Fe3Ir (P4/mmm) was studied in r2SCAN, where its unscreened plasma energy of free electrons equals 5.46 eV, its lowest plasmon equals 15.28 eV, its sunlight absorbed by an opaque piece equals 39 %, its daylight through a 10 nm film equals 21 %, its width of hyperbolic range equals 0.00 eV and its mean interband ε2 from 800 to 2500 nm equals 35.
AlAsCrO6 (#163) was studied in r2SCAN+U, where its unscreened plasma energy of free electrons equals 1.66 eV, its least unscreened plasma energy over polarisations equals 1.20 eV, its lowest plasmon equals 1.55 eV, its width of clear window above plasmon equals 2.38 eV, its sunlight absorbed by an opaque piece equals 80 % and its daylight through a 10 nm film equals 90 %.
Ca4MgTa3N8 (R-3m) was studied in r2SCAN, where its unscreened plasma energy of free electrons equals 3.40 eV, its least unscreened plasma energy over polarisations equals 3.18 eV, its lowest plasmon equals 1.16 eV, its width of clear window above plasmon equals 0.09 eV, its sunlight absorbed by an opaque piece equals 69 % and its daylight through a 10 nm film equals 72 %.
Pd2Zn3Zr (#99) was studied in r2SCAN, where its unscreened plasma energy of free electrons equals 5.23 eV, its least unscreened plasma energy over polarisations equals 4.32 eV, its lowest plasmon equals 12.58 eV, its plasmonic quality −ε1/ε2 at 633 nm equals 0.57, its sunlight absorbed by an opaque piece equals 34 % and its daylight through a 10 nm film equals 37 %.
Ir5Pd (Cmmm) was studied in r2SCAN, where its unscreened plasma energy of free electrons equals 7.17 eV, its least unscreened plasma energy over polarisations equals 6.19 eV, its plasmonic quality −ε1/ε2 at 633 nm equals 0.78, its sunlight absorbed by an opaque piece equals 20 %, its daylight through a 10 nm film equals 10 % and its width of hyperbolic range equals 0.00 eV.
Li5Pd6Sn (#65) was studied in r2SCAN, where its unscreened plasma energy of free electrons equals 5.11 eV, its least unscreened plasma energy over polarisations equals 4.68 eV, its plasmonic quality −ε1/ε2 at 633 nm equals 0.65, its sunlight absorbed by an opaque piece equals 31 %, its daylight through a 10 nm film equals 31 % and its width of hyperbolic range equals 0.00 eV.
Pt5Al2Si (Pbam) was studied in r2SCAN, where its unscreened plasma energy of free electrons equals 4.33 eV, its least unscreened plasma energy over polarisations equals 3.83 eV, its lowest plasmon equals 20.78 eV, its plasmonic quality −ε1/ε2 at 633 nm equals 0.12, its sunlight absorbed by an opaque piece equals 41 % and its daylight through a 10 nm film equals 28 %.
Within r2SCAN, Hf2Rh9Ti (#123) is found to have a unscreened plasma energy of free electrons of 5.62 eV, a least unscreened plasma energy over polarisations of 5.26 eV, a lowest plasmon of 10.07 eV, a plasmonic quality −ε1/ε2 at 633 nm of 0.14, a sunlight absorbed by an opaque piece of 36 % and a daylight through a 10 nm film of 16 %.
Ag6MgY (#12) was studied in r2SCAN, where its unscreened plasma energy of free electrons equals 5.22 eV, its least unscreened plasma energy over polarisations equals 4.67 eV, its lowest plasmon equals 8.92 eV, its plasmonic quality −ε1/ε2 at 633 nm equals 0.69, its sunlight absorbed by an opaque piece equals 30 % and its daylight through a 10 nm film equals 30 %.
Hf3P8Zr4 (#12) was studied in r2SCAN, where its unscreened plasma energy of free electrons equals 4.89 eV, its lowest plasmon equals 19.02 eV, its sunlight absorbed by an opaque piece equals 49 %, its daylight through a 10 nm film equals 41 %, its width of hyperbolic range equals 0.00 eV and its mean interband ε2 from 800 to 2500 nm equals 13.
Al7GaLa2 (#115) was studied in r2SCAN, where its unscreened plasma energy of free electrons equals 4.56 eV, its lowest plasmon equals 13.43 eV, its plasmonic quality −ε1/ε2 at 633 nm equals 0.15, its sunlight absorbed by an opaque piece equals 35 %, its daylight through a 10 nm film equals 17 % and its width of hyperbolic range equals 0.00 eV.
Within r2SCAN, AuC2Nb4S (#187) is found to have a unscreened plasma energy of free electrons of 3.67 eV, a least unscreened plasma energy over polarisations of 2.77 eV, a lowest plasmon of 20.63 eV, a plasmonic quality −ε1/ε2 at 633 nm of 0.23, a sunlight absorbed by an opaque piece of 39 % and a daylight through a 10 nm film of 26 %.
BiYZr (#129) was studied in r2SCAN+rVV10, where its unscreened plasma energy of free electrons equals 3.26 eV, its least unscreened plasma energy over polarisations equals 1.82 eV, its lowest plasmon equals 15.24 eV, its sunlight absorbed by an opaque piece equals 53 %, its daylight through a 10 nm film equals 34 % and its width of hyperbolic range equals 0.00 eV.
IrSnY2 (#123) was studied in r2SCAN, where its unscreened plasma energy of free electrons equals 4.93 eV, its least unscreened plasma energy over polarisations equals 4.46 eV, its lowest plasmon equals 12.76 eV, its plasmonic quality −ε1/ε2 at 633 nm equals 0.14, its sunlight absorbed by an opaque piece equals 42 % and its daylight through a 10 nm film equals 27 %.
Within r2SCAN, IrPdSb4 (#14) is found to have a unscreened plasma energy of free electrons of 3.05 eV, a least unscreened plasma energy over polarisations of 2.79 eV, a lowest plasmon of 17.28 eV, a sunlight absorbed by an opaque piece of 46 %, a daylight through a 10 nm film of 16 % and a width of hyperbolic range of 0.00 eV.
Au3Ca8Rh2 (#65) was studied in r2SCAN, where its unscreened plasma energy of free electrons equals 2.71 eV, its least unscreened plasma energy over polarisations equals 2.35 eV, its lowest plasmon equals 10.59 eV, its plasmonic quality −ε1/ε2 at 633 nm equals 0.63, its sunlight absorbed by an opaque piece equals 39 % and its daylight through a 10 nm film equals 39 %.